At the r2SCAN+rVV10 level, a C atom (in C2H5; bonded to 3 H and C; one of 2 alike) of reacted GaEt3 (split into C2H5Ga (on Pt) and 2 × C2H5 (on Pt)) on bare Pt(111) (coverage 0.94 per nm²) (remark: other products may be lower) shows a shortest C–H bond length of 1.09 Å, a maximum C–H bond length of 1.10 Å, an interatomic distance between bonded C atoms of 1.51 Å and a z coordinate relative to the highest non-hydrogen atom of the slab without adsorbate of 2.9 Å.